First-principles data

Sr2Y2O4IBr [P4mm], 1 + 1 superlattice by MACE-MPA-0 (machine-learned potential) → average volume per atom 22.6 Å3/atom
monoclinic Al2Tl2P2SbAs [Pm], superlattice, 2/2 stacking by PET-OMat-S+D3(BJ) (machine-learned potential) → average volume per atom 26.5 Å3/atom
tetragonal Co4Ag2AlSn intermetallic [P4/mmm], superlattice, 1/1 stacking by DFT-PBEsol → average volume per atom 13.3 Å3/atom
MgAuB4 [P6/mmm], 2 + 2 superlattice by TM → average volume per atom 9.8 Å3/atom
TiNbCoNiCu2 [P3m1], 1 + 1 superlattice by DFT-r2SCAN → average volume per atom 12.8 Å3/atom
trigonal CMo2 [P-3m1] by AM05 → average volume per atom 12.2 Å3/atom
MgCdSe2 [P4/mmm] by DFT-r2SCAN → average volume per atom 21.9 Å3/atom
tetragonal Gd2SbO2 [I4/mmm] by DFT-r2SCAN → average volume per atom 20.3 Å3/atom